Simulation summary

At the r²SCAN level, Cu_Ge at the 30° Shockley partial in germanium (Ge) (Fd-3m, no. 227) (Burgers vector 1/6⟨112⟩, line along ⟨110⟩, glide plane (111), core structure: glide set, with its core atoms paired along the line, one defect per 16.1 Å of line) (remark: this method missed its lab check in Si) shows an E_b to the dislocation (E_b > 0 attractive), E_F at midgap, q_core = -1, q_bulk = -2 of 1.07 eV and a segregation energy to the dislocation for charge state -1, sign chosen so that positive means attraction of 0.99 eV. According to r²SCAN+rVV10, amorphous InGaZnO4 with 7.7 oxygen atoms per nm² of its clean surface exchanged for fluorine at 2 F per O (1.16 nm² surface cell) (remark: a rebuilt layer, which a real surface needn't reach; one patch of a glass that a learned potential made) has a mean Bader charge (added F bonded to 1 Ga and 1 Zn) of -0.75 e, a mean F-Zn bond length (added F bonded to 1 Ga and 1 Zn) of 2.028 Å and a mean F-Ga bond length (added F bonded to 1 Ga and 1 Zn) of 1.849 Å.